First-principles data

PET-OMAD-S (machine-learned potential) gives the (001) surface of ZrCd in P4/nmm (8.9 Å film) a surface energy σ of 2.08 J/m^2.
HSE predicts that the Ge$_2$STe (010) surface in P2$_1$/m (10.0-Å-thick slab) has a surface energy σ of 0.21 J/m^2.